- CuHg2InSe4 [Cm]: PBEsol calculated electronic band gap 0.0 eV
- monoclinic In2GaScS6 [Pm]: HSE06 calculated electronic band gap 2.4 eV
- orthorhombic Mo3WNb [Cmcm]: r²SCAN+SOC calculated electronic band gap 0.0 eV
- orthorhombic AlCuMg [Imma]: HSE06 calculated electronic band gap 0.0 eV
- orthorhombic CaSr3S4 [Cmmm]: HSE06 calculated electronic band gap 3.4 eV
- monoclinic Ge4Si3C [Pm], (100)-plane biaxial strain: -3.6%, cell clamped out of plane: HSE12 calculated electronic band gap 0.0 eV
- monoclinic RhIr5Si4 [C2/m]: HSE06 calculated electronic band gap 0.0 eV
- rhombohedral Y5N4 [R-3m]: r²SCAN+D3(BJ)-ATM calculated electronic band gap 0.0 eV
- hexagonal NaRb2P [P63/mmc], biaxially strained by -0.75% in the (0001) plane: HSE06 calculated electronic band gap 0.8 eV
- rhombohedral H3SI [R3m]: DD-r²SCANH calculated electronic band gap 5.8 eV
- tetragonal Co4Ru2ScZrC2 [I4/mmm]: LDA calculated electronic band gap 0.0 eV
- monoclinic Ir5Co3Nb4 [P2/m]: HSE06 calculated electronic band gap 0.0 eV